[HSE06 on r2SCAN geometries] amorphous In-Ga-Zn oxide (In:Ga:Zn = 1:4:1), Ga atom (bonded to 4 O at 1.80 to 1.86 Å), defect-free, quenched sample 1 (remark: such values missed their lab check; a learned potential made the glass): C_Q(⁷¹Ga) = 12.1 MHz
[LAK on r2SCAN geometries] amorphous InGaZnO4, Ga atom (bonded to 4 O; 3.97 Å from the defect) at interstitial H (charge +1; as a hydroxyl; nearest metals Zn at 2.2 Å, Zn at 2.4 Å, Zn at 2.7 Å, In at 2.7 Å and In at 2.9 Å) (remark: such values missed their lab check; a learned potential made the glass): C_Q(⁷¹Ga) = 7.5 MHz
[r²SCAN] amorphous indium-gallium oxide (1:5 In:Ga), Ga atom (bonded to 4 O at 1.82 to 1.88 Å) (the 2nd highest in coupling of 3 such), defect-free, quenched sample 1 (remark: such values missed their lab check; a learned potential made the glass): C_Q(⁷¹Ga) = -13.6 MHz, asymmetry parameter η of the electric field gradient tensor = 0.54
[r²SCAN] amorphous In-Ga-Zn oxide (In:Ga:Zn = 3:1:2), Ga atom (bonded to 4 O; 2.92 Å from the defect) at interstitial H (charge -1; as a hydroxyl; nearest metals In at 2.7 Å, In at 2.8 Å, In at 2.8 Å, Ga at 2.9 Å and Zn at 3.3 Å) (remark: such values missed their lab check; a learned potential made the glass; it may ionize in a larger cell; metals trap two of the electrons, and in HSE06 such forms are almost never as stable as charge +1): C_Q(⁷¹Ga) = 9.5 MHz, asymmetry parameter η of the electric field gradient tensor = 0.38
[r²SCAN] amorphous Ga2O3, Ga atom (bonded to 5 O; 2.99 Å from the defect) at interstitial H (charge -1; as a hydroxyl; nearest metals Ga at 2.2 Å, Ga at 2.7 Å, Ga at 3.0 Å, Ga at 3.2 Å and Ga at 3.3 Å) (remark: such values missed their lab check; a learned potential made the glass; metals trap two of the electrons, and in HSE06 such forms are almost never as stable as charge +1; includes a lasting rearrangement of the glass): C_Q(⁷¹Ga) = -20.4 MHz, asymmetry parameter η of the electric field gradient tensor = 0.28
[HSE06 on r2SCAN geometries] amorphous 4:1:1 indium-gallium-zinc oxide, Ga atom (bonded to 5 O; 3.84 Å from the defect) at an O vacancy holding two H (charge 0; as two H on metals; the missing O was bonded to 2 In, 1 Ga and 1 Zn; nearest metals Ga at 2.0 Å, In at 2.4 Å, Zn at 2.4 Å, In at 2.5 Å and In at 3.2 Å) (remark: such values missed their lab check; a learned potential made the glass): C_Q(⁷¹Ga) = -17.0 MHz
[HSE06 on r2SCAN geometries] amorphous In-Ga-Zn oxide (In:Ga:Zn = 1:3:6), Ga atom (bonded to 4 O at 1.84 to 1.89 Å), defect-free, quenched sample 4 (remark: such values missed their lab check; a learned potential made the glass): C_Q(⁷¹Ga) = -8.2 MHz
[r²SCAN] amorphous Ga-Zn oxide (Ga:Zn = 5:1), Ga atom (bonded to 5 O; to 4 O without the defect; 2.47 Å from the defect) at interstitial H (charge +1; as a hydroxyl; nearest metals Ga at 2.3 Å, Ga at 2.4 Å, Ga at 2.5 Å, Ga at 2.5 Å and Ga at 3.1 Å) (remark: such values missed their lab check; a learned potential made the glass): C_Q(⁷¹Ga) = 23.1 MHz, asymmetry parameter η of the electric field gradient tensor = 0.15
[r²SCAN] amorphous indium-gallium oxide (3:1 In:Ga), Ga atom (bonded to 4 O; 3.74 Å from the defect) at an O vacancy holding one H (charge -1; as H on metal; the missing O was bonded to 3 In and 1 Ga; nearest metals Ga at 1.3 Å, In at 1.7 Å, In at 2.6 Å, In at 2.6 Å and In at 3.7 Å) (remark: such values missed their lab check; a learned potential made the glass; metals trap two of the electrons, and in HSE06 such forms are almost never as stable as charge +1): C_Q(⁷¹Ga) = 21.4 MHz, asymmetry parameter η of the electric field gradient tensor = 0.75
[r²SCAN] amorphous In-Ga-Zn oxide (In:Ga:Zn = 2:1:1), Ga atom (bonded to 4 O; 2.48 Å from the defect) at interstitial H (charge +1; as a hydroxyl; nearest metals Ga at 2.5 Å, Zn at 2.6 Å, In at 2.7 Å, Zn at 2.8 Å and In at 3.0 Å) (remark: such values missed their lab check; a learned potential made the glass; includes a lasting rearrangement of the glass): C_Q(⁷¹Ga) = 16.9 MHz, asymmetry parameter η of the electric field gradient tensor = 0.28
[LAK on r2SCAN geometries] amorphous In-Ga oxide (In:Ga = 1:2), Ga atom (bonded to 5 O at 1.91 to 1.96 Å), defect-free, quenched sample 2 (remark: such values missed their lab check; a learned potential made the glass): C_Q(⁷¹Ga) = 15.8 MHz
[r²SCAN] amorphous 2:3:1 indium-gallium-zinc oxide, Ga atom (bonded to 4 O at 1.83 to 1.85 Å), defect-free, quenched sample 1 (remark: such values missed their lab check; a learned potential made the glass): C_Q(⁷¹Ga) = 13.1 MHz, asymmetry parameter η of the electric field gradient tensor = 0.33
[LAK on r2SCAN geometries] amorphous gallium-zinc oxide (2:1 Ga:Zn), Ga atom (bonded to 5 O; to 4 O without the defect; 2.48 Å from the defect) at interstitial H (charge +1; as a hydroxyl; nearest metals Ga at 2.4 Å, Ga at 2.5 Å, Zn at 2.8 Å, Zn at 2.9 Å and Zn at 3.3 Å) (remark: such values missed their lab check; a learned potential made the glass; includes a lasting rearrangement of the glass): C_Q(⁷¹Ga) = -23.8 MHz
[HSE06 on r2SCAN geometries] amorphous gallium-zinc oxide (1:2 Ga:Zn), Ga atom (bonded to 4 O; 3.84 Å from the defect) at interstitial H (charge +1; as a hydroxyl; nearest metals Ga at 2.4 Å, Zn at 2.5 Å, Zn at 2.5 Å, Zn at 2.6 Å and Zn at 2.8 Å) (remark: such values missed their lab check; a learned potential made the glass; includes a lasting rearrangement of the glass): C_Q(⁷¹Ga) = 8.9 MHz
[HSE06 on r2SCAN geometries] amorphous indium-gallium oxide (1:1 In:Ga), Ga atom (bonded to 4 O at 1.86 to 1.90 Å), defect-free, quenched sample 2 (remark: such values missed their lab check; a learned potential made the glass): C_Q(⁷¹Ga) = -10.6 MHz
[HSE06 on r2SCAN geometries] amorphous In-Ga-Zn oxide (In:Ga:Zn = 2:2:1), Ga atom (bonded to 4 O; 2.90 Å from the defect) at interstitial H (charge -1; as a hydroxyl; nearest metals Zn at 2.4 Å, In at 2.7 Å, In at 2.8 Å, Ga at 2.9 Å and In at 3.1 Å) (remark: such values missed their lab check; a learned potential made the glass; metals trap two of the electrons, and in HSE06 such forms are almost never as stable as charge +1): C_Q(⁷¹Ga) = 25.8 MHz
[HSE06 on r2SCAN geometries] amorphous indium-gallium oxide (2:1 In:Ga), Ga atom (with a share of the trapped electrons; neighbours O at 1.90, 1.91 and 1.99 Å; nearest metal In at 2.60 Å; 4.14 Å from the defect) at interstitial H (charge -1; as a hydroxyl; nearest metals In at 2.4 Å, In at 2.5 Å, In at 2.6 Å, Ga at 2.8 Å and In at 3.1 Å) (remark: such values missed their lab check; a learned potential made the glass; the structure isn't a minimum in HSE06; it may ionize in a larger cell; metals trap two of the electrons, and in HSE06 such forms are almost never as stable as charge +1): C_Q(⁷¹Ga) = 22.5 MHz, asymmetry parameter η of the electric field gradient tensor = 0.72
[HSE06 on r2SCAN geometries] amorphous 1:1:2 indium-gallium-zinc oxide, Ga atom (bonded to 4 O; 3.76 Å from the defect) at an O vacancy (charge 0; the missing O was bonded to 1 In, 1 Ga and 2 Zn; nearest metals Zn at 1.8 Å, Ga at 2.1 Å, In at 2.5 Å, Zn at 2.6 Å and Zn at 2.9 Å) (remark: such values missed their lab check; a learned potential made the glass): C_Q(⁷¹Ga) = -12.6 MHz
[HSE06 on r2SCAN geometries] amorphous 2:1:2 indium-gallium-zinc oxide, Ga atom (bonded to 4 O; 2.76 Å from the defect) at an O vacancy holding two H (charge +2; as one H on metal and a hydroxyl; the missing O was bonded to 1 In, 1 Ga and 2 Zn; nearest metals Zn at 1.8 Å, Zn at 2.0 Å, Ga at 2.2 Å, In at 2.9 Å and Zn at 3.3 Å) (remark: such values missed their lab check; a learned potential made the glass): C_Q(⁷¹Ga) = -13.8 MHz
[HSE06 on r2SCAN geometries] amorphous 1:2:1 indium-gallium-zinc oxide, Ga atom (bonded to 4 O; 2.84 Å from the defect) at an O vacancy (charge +2; the missing O was bonded to 1 In, 2 Ga and 1 Zn; nearest metals Ga at 2.4 Å, Zn at 2.5 Å, In at 2.5 Å, Ga at 2.8 Å and Ga at 3.6 Å) (remark: such values missed their lab check; a learned potential made the glass): C_Q(⁷¹Ga) = 17.6 MHz
[r²SCAN] amorphous gallium-zinc oxide (1:1 Ga:Zn), Ga atom (bonded to 4 O; 3.36 Å from the defect) at an O vacancy holding one H (charge +1; as H on metal; the missing O was bonded to 1 Ga and 3 Zn; nearest metals Zn at 1.7 Å, Zn at 1.8 Å, Zn at 2.6 Å, Ga at 3.2 Å and Ga at 3.2 Å) (remark: such values missed their lab check; a learned potential made the glass; includes a lasting rearrangement of the glass; the sign means little, as η is near 1): C_Q(⁷¹Ga) = -27.3 MHz, asymmetry parameter η of the electric field gradient tensor = 0.94
[LAK on r2SCAN geometries] amorphous 1:3:2 indium-gallium-zinc oxide, Ga atom (bonded to 4 O; 3.37 Å from the defect) at an O vacancy (charge +2; the missing O was bonded to 1 In, 1 Ga and 2 Zn; nearest metals In at 2.4 Å, Zn at 2.5 Å, Zn at 2.8 Å, Ga at 3.0 Å and Ga at 3.3 Å) (remark: such values missed their lab check; a learned potential made the glass): C_Q(⁷¹Ga) = 14.7 MHz